Q: What does PBE give for GaAl$_{2}$Sc$_{3}$N$_{6}$ (C2/m) (remark: doubtful: it includes the strain energy of another functional's geometry)?
A: The ΔE$_{f}$ is -1.21 eV atom⁻¹.

Task: estimate the PBE result for a neutral vacancy on the barium sublattice (V$_{\mathrm{Ba}}$) in PdBaF$_{4}$ (I4/mcm) (relative to the pure elements, supercell of 24 atoms).
Answer: E$_{form}$ 9.68 eV

Task: estimate the r2SCAN result for the (11-20) surface of CuPt-ordered GaAlAs2 (R3m) (8.1 Å film).
Answer: valence band maximum below the vacuum level 5.47 eV

Task: estimate the PET-OMAD-S (machine-learned potential) result for HfZrSe$_{4}$ (I-4m2).
Answer: volume per atom 24.9 Å³ per atom

Q: What does PET-OMat-S (machine-learned potential) give for ScTaRu2Si2 (scandium tantalum ruthenium silicide) (Pmn21) (remark: without LO-TO splitting)?
A: The highest-frequency Γ mode without LO–TO splitting is 407 cm^-1.

Task: estimate the PW91 result for a neutral Na-on-Ti antisite in O3-NaTiO2 (R-3m) (28-atom cell, from the pure elements) (remark: doubtful: it includes the strain energy of another functional's geometry).
Answer: E$_{form}$ 0.72 eV

Q: What does r2SCAN give for Pb$_{2}$TeSe (Pmc2$_{1}$) (remark: doubtful: it includes the strain energy of another functional's geometry)?
A: The ΔE$_{f}$ is -0.56 eV atom⁻¹.

Q: What does LDA give for B1 sodium bromide?
A: The computed band gap E$_{g}$ is 3.87 eV.
When NaBr (Fm-3m) is measured, the band gap is 7.5 eV (rock-salt, approximate).

Task: estimate the LDA result for a (010)-oriented surface of CsHClF (Ima2) (10.3 Å thick).
Answer: computed band gap E$_{g}$ 4.67 eV

Task: estimate the PBEsol result for a (100)-oriented surface of MoGeSi (Pnma) (12.4 Å thick).
Answer: mean nearest-neighbor separation 2.521 Å, geometric slab thickness excluding atomic radii 11.28 Å and shortest nearest-neighbor distance 2.470 Å

Q: What does PBE give for a mercury atom occupying a zinc lattice site (Hg$_{\mathrm{Zn}}$) in ZnBa$_{2}$Sb$_{2}$ (C2/c) (substituted fraction x = 1/6) (remark: doubtful: it includes the strain energy of another functional's geometry)?
A: The ΔE$_{sub}$ is -0.08 eV.

Q: What does PBE+D3(BJ) give for Bi substituting for Mo (next to 6 S) in MoSeS (P-3m1) (8.33% Bi) (remark: doubtful)?
A: The total spin magnetic moment of the cell is 0.498 μB and the largest local spin magnetic moment μ$_{spin}$ is 0.172 μB.